Compound	Space group	System	Method	Result
rhombohedral dichromium trisulfide	R-3	Br atom occupying a S lattice site, 1 in 18	DFT (r2SCAN)	lattice constant a 5.993 Å; lattice constant c 17.06 Å; mean distance from the doped site to its 4 nearest neighbours 2.658 Å; change in volume per atom 2.577 %
NbAl$_{12}$	Im-3	neutral B in an interstitial position, 26-atom cell	SCAN	density of states within about 0.4 eV of the Fermi level 0.360 states/eV per atom
HfNi$_2$GaAs	I4mm	-	MACE-MPA-0 (machine-learned potential)	formation energy -0.48 eV per atom
Ga$_2$AlN$_3$	P3m1	neutral N vacancy (site 5 of 6), 36-atom cell	DFT (PBE)	mean outward shift of the defect site's first shell of neighbours -0.076 Å; largest shift of a host atom 0.089 Å
corundum-type Ti2O3	R-3c	neutral Ti interstitial, 40-atom cell	GFN1-xTB (tight binding)	density of states within about 0.4 eV of the Fermi level 1.502 states/eV per atom
InAlN2	I-42d	(110) surface, 8.2 Å film	hybrid DFT (HSE06)	ionization potential 5.93 eV
GaAl$_2$Sb$_3$(11-20) surface	P3m1	4.4 Å film	DFT (LDA)	electron affinity 3.76 eV
TaSi3C3Sn	Pmm2	neutral Sn interstitial, 32-atom cell	DFT (PBE)	density of states within about 0.4 eV of the Fermi level 0.143 states/eV per atom
Si$_3$CGe$_2$	P3m1	neutral C-on-Ge antisite defect (site 2 of 2), 24-atom cell	PBE+D2	density of states within about 0.4 eV of the Fermi level 0.130 states/eV per atom
PdPtGe	Cm	Pb atom occupying a Ge lattice site (next to 4 Pd and 5 Pt), 1 in 9	DFT (PBEsol)	density of states within about 0.4 eV of the Fermi level 0.222 states/eV per atom
WAl$_{12}$	Im-3	In atom occupying an Al lattice site, 1 in 24	DFT (r2SCAN)	lattice constant a 7.578 Å; mean distance from the doped site to its 11 nearest neighbours 2.897 Å; change in volume per atom 1.829 %
LiPSe$_2$	Cc	-	PET-MAD-S 1.6 (machine-learned potential)	formation energy -0.59 eV per atom